Computed values

With HSE06 on r2SCAN geometries, we obtain for an O atom (bonded to 3 In and 1 Ga at 2.03 to 2.26 Å) in a-In-Ga-O (cation ratio In:Ga = 1:2) (non-defective cell, melt-quench realization 2) (remark: such values missed their lab check; a learned potential made the glass) a nuclear quadrupole coupling constant C_Q of ¹⁷O of 2.19 MHz. With HSE06 on r2SCAN geometries, we obtain for an O atom (bonded to 2 In and 1 Zn at 1.89 to 2.10 Å) in low-density amorphous InGaZnO4 (4.75 g/cm³) (non-defective cell, melt-quench realization 5) (remark: such values missed their lab check; a learned potential made the glass) a nuclear quadrupole coupling constant C_Q of ¹⁷O of 5.25 MHz. With HSE06 on r2SCAN geometries, we obtain for an O atom (bonded to 1 In, 1 Ga and 1 Zn; 3.72 Å from the defect) at an O vacancy (charge +2; the missing O was bonded to 1 In and 2 Ga; nearest metals In at 1.8 Å, Ga at 1.9 Å, Ga at 2.2 Å, Ga at 3.5 Å and Zn at 3.7 Å) in amorphous In-Ga-Zn oxide (In:Ga:Zn = 1:2:1) (remark: such values missed their lab check; a learned potential made the glass; includes a lasting rearrangement of the glass) a nuclear quadrupole coupling constant C_Q of ¹⁷O of 5.19 MHz. With LAK on r2SCAN geometries, we obtain for an O atom (bonded to 2 In and 1 Zn; 2.57 Å from the defect) at interstitial H (charge -1; as a hydroxyl; nearest metals Zn at 2.4 Å, Zn at 2.5 Å, In at 2.8 Å, In at 2.9 Å and In at 2.9 Å) in amorphous In-Ga-Zn oxide (In:Ga:Zn = 2:2:1) (remark: such values missed their lab check; a learned potential made the glass; metals trap two of the electrons, and in HSE06 such forms are almost never as stable as charge +1; includes a lasting rearrangement of the glass) a nuclear quadrupole coupling constant C_Q of ¹⁷O of 5.27 MHz. With r2SCAN with semicore states, we obtain for an O atom (bonded to 1 In and 3 Zn at 1.91 to 2.19 Å) in amorphous In-Ga-Zn-O (In:Ga:Zn = 5:1:6) (non-defective cell, melt-quench realization 1) (remark: such values missed their lab check; a learned potential made the glass) a nuclear quadrupole coupling constant C_Q of ¹⁷O of 1.38 MHz. Calculations on an O atom (bonded to 1 In, 1 Ga and 1 Zn; 3.13 Å from the defect) at an O vacancy (charge 0; the missing O was bonded to 1 Ga and 2 Zn; nearest metals Ga at 1.5 Å, Zn at 1.6 Å, Zn at 1.7 Å, Zn at 3.2 Å and Ga at 3.3 Å) in amorphous In-Ga-Zn-O (In:Ga:Zn = 1:1:2) with r²SCAN (remark: such values missed their lab check; a learned potential made the glass) yield a nuclear quadrupole coupling constant C_Q of ¹⁷O of 5.71 MHz and a quadrupole asymmetry parameter η of 0.19. With HSE06 on r2SCAN geometries, we obtain for an O atom (bonded to 3 Ga at 1.88 to 1.96 Å) in amorphous Ga2O3 (defect-free, quenched sample 4) (remark: such values missed their lab check; a learned potential made the glass) a nuclear quadrupole coupling constant C_Q of ¹⁷O of 5.92 MHz. Calculations on an O atom (bonded to 4 Zn; 3.94 Å from the defect) at interstitial H (charge -1; as H on metal; nearest metals Zn at 1.6 Å, Zn at 1.7 Å, Zn at 3.2 Å, Zn at 3.2 Å and Zn at 3.2 Å) in amorphous Ga-Zn oxide (Ga:Zn = 1:5) with r²SCAN (remark: such values missed their lab check; a learned potential made the glass; usually not the lowest form at this charge) yield a nuclear quadrupole coupling constant C_Q of ¹⁷O of 2.77 MHz and a quadrupole asymmetry parameter η of 0.46. Calculations on an O atom (neighbours Ga at 1.83 Å (which has 4 O), Ga at 1.89 Å (5 O), Zn at 2.16 Å (4 O); 2.3 Å from the defect) at an O vacancy holding two H (charge 0; as two H on metals; the missing O was bonded to 3 Ga; nearest metals Ga at 1.8 Å, Ga at 2.0 Å, Ga at 2.4 Å, Ga at 2.8 Å and Zn at 3.2 Å) in amorphous In-Ga-Zn-O (In:Ga:Zn = 1:4:1) with HSE06 on r2SCAN geometries (remark: such values missed their lab check; a learned potential made the glass) yield a nuclear quadrupole coupling constant C_Q of ¹⁷O of 4.99 MHz and a quadrupole asymmetry parameter η of 0.23. Calculations on an O atom (bonded to 2 In and 2 Zn at 2.04 to 2.26 Å) in a-In-Zn-O (cation ratio In:Zn = 1:2) (non-defective cell, melt-quench realization 2) with HSE06 on r2SCAN geometries (remark: such values missed their lab check; a learned potential made the glass) yield a nuclear quadrupole coupling constant C_Q of ¹⁷O of -2.38 MHz. Calculations on an O atom (bonded to 3 In and 1 Zn; 2.82 Å from the defect) at interstitial H (charge -1; as a hydroxyl; nearest metals In at 2.4 Å, Zn at 2.5 Å, In at 2.5 Å, In at 2.8 Å and In at 2.9 Å) in amorphous In-Ga-Zn oxide (In:Ga:Zn = 4:1:1) with LAK on r2SCAN geometries (remark: such values missed their lab check; a learned potential made the glass; metals trap two of the electrons, and in HSE06 such forms are almost never as stable as charge +1; includes a lasting rearrangement of the glass) yield a nuclear quadrupole coupling constant C_Q of ¹⁷O of 1.93 MHz. With r²SCAN, we obtain for an O atom (bonded to 4 In; to 3 In without the defect; 2.62 Å from the defect) at interstitial H (charge -1; as H on metal; nearest metals Ga at 1.7 Å, In at 2.0 Å, In at 2.7 Å, Ga at 3.0 Å and In at 3.6 Å) in a-In-Ga-O (cation ratio In:Ga = 1:1) (remark: such values missed their lab check; a learned potential made the glass; usually not the lowest form at this charge) a nuclear quadrupole coupling constant C_Q of ¹⁷O of -2.24 MHz and a quadrupole asymmetry parameter η of 0.54.